{"formula": "ZrIrBi", "sg": "F-43m", "xc": "r²SCAN", "highest thickness-shear piezoelectric coupling K² [%]": 1.6, "maximum effective transverse piezoelectric stress constant of a clamped thin film [C m⁻²]": 0.57, "(e31,f²/ε)_max [GPa]": 1.5}
{"formula": "Mg2MnTaO6", "sg": "P1", "xc": "r2SCAN+U and HSE06", "highest thickness-shear piezoelectric coupling K² [%]": 3.4, "maximum effective transverse piezoelectric stress constant of a clamped thin film [C m⁻²]": 1.21, "(e31,f²/ε)_max [GPa]": 8.3}
{"formula": "monoclinic CdBeSe₂", "sg": "Cm", "xc": "r²SCAN", "highest thickness-shear piezoelectric coupling K² [%]": 0.5, "maximum effective transverse piezoelectric stress constant of a clamped thin film [C m⁻²]": 0.16, "(e31,f²/ε)_max [GPa]": 0.31}
{"formula": "cubic Ba₄O₃", "sg": "P4̄3m", "xc": "r2SCAN+rVV10 and r2SCAN", "highest thickness-shear piezoelectric coupling K² [%]": 0.3, "maximum effective transverse piezoelectric stress constant of a clamped thin film [C m⁻²]": 0.11, "(e31,f²/ε)_max [GPa]": 0.06}
{"formula": "monoclinic TeSO₄", "sg": "Cc", "xc": "r²SCAN", "highest thickness-shear piezoelectric coupling K² [%]": 47.8, "maximum effective transverse piezoelectric stress constant of a clamped thin film [C m⁻²]": 1.75, "(e31,f²/ε)_max [GPa]": 11.6}
{"formula": "LiInP2O7", "sg": "P21", "xc": "r²SCAN", "highest thickness-shear piezoelectric coupling K² [%]": 0.7, "maximum effective transverse piezoelectric stress constant of a clamped thin film [C m⁻²]": 0.18, "(e31,f²/ε)_max [GPa]": 0.61}
{"formula": "51R-SiC", "sg": "R3m", "xc": "r²SCAN", "highest thickness-shear piezoelectric coupling K² [%]": 0.0, "maximum effective transverse piezoelectric stress constant of a clamped thin film [C m⁻²]": 0.01, "(e31,f²/ε)_max [GPa]": 0}
{"formula": "tetragonal Cu₂WTe₄", "sg": "I4̄2m", "xc": "r2SCAN+rVV10 and r2SCAN", "highest thickness-shear piezoelectric coupling K² [%]": 0.4, "maximum effective transverse piezoelectric stress constant of a clamped thin film [C m⁻²]": 0.08, "(e31,f²/ε)_max [GPa]": 0.07}
{"formula": "MgTiIrGa", "sg": "F-43m", "xc": "r²SCAN", "highest thickness-shear piezoelectric coupling K² [%]": 1.0, "maximum effective transverse piezoelectric stress constant of a clamped thin film [C m⁻²]": 0.60, "(e31,f²/ε)_max [GPa]": 1.1}
{"formula": "monoclinic Ba₃SrMg₂Si₄O₁₄", "sg": "Cm", "xc": "r²SCAN", "highest thickness-shear piezoelectric coupling K² [%]": 0.4, "maximum effective transverse piezoelectric stress constant of a clamped thin film [C m⁻²]": 0.17, "(e31,f²/ε)_max [GPa]": 0.47}
{"formula": "orthorhombic ZnSiN2", "sg": "Pna21", "xc": "r²SCAN", "highest thickness-shear piezoelectric coupling K² [%]": 1.9, "maximum effective transverse piezoelectric stress constant of a clamped thin film [C m⁻²]": 0.61, "(e31,f²/ε)_max [GPa]": 4.2}
{"formula": "orthorhombic Ag₂GeTe₃", "sg": "Cmc2₁", "xc": "r2SCAN+rVV10 and r2SCAN", "highest thickness-shear piezoelectric coupling K² [%]": 0.1, "maximum effective transverse piezoelectric stress constant of a clamped thin film [C m⁻²]": 0.14, "(e31,f²/ε)_max [GPa]": 0.13}
{"formula": "MgZn2O3", "sg": "Cc", "xc": "r²SCAN", "highest thickness-shear piezoelectric coupling K² [%]": 11.8, "maximum effective transverse piezoelectric stress constant of a clamped thin film [C m⁻²]": 0.84, "(e31,f²/ε)_max [GPa]": 9.9}
{"formula": "orthorhombic SiTe", "sg": "Cmc2₁", "xc": "r2SCAN+rVV10 and r2SCAN", "highest thickness-shear piezoelectric coupling K² [%]": 3.5, "maximum effective transverse piezoelectric stress constant of a clamped thin film [C m⁻²]": 0.29, "(e31,f²/ε)_max [GPa]": 0.94}
{"formula": "orthorhombic Ag₃NbTe₂S₂", "sg": "Cmm2", "xc": "r2SCAN+rVV10 and r2SCAN", "highest thickness-shear piezoelectric coupling K² [%]": 1.9, "maximum effective transverse piezoelectric stress constant of a clamped thin film [C m⁻²]": 0.12, "(e31,f²/ε)_max [GPa]": 0.26}
{"formula": "BaSrTi2N4", "sg": "P4mm", "xc": "r²SCAN", "highest thickness-shear piezoelectric coupling K² [%]": 3.7, "maximum effective transverse piezoelectric stress constant of a clamped thin film [C m⁻²]": 0.79, "(e31,f²/ε)_max [GPa]": 3.0}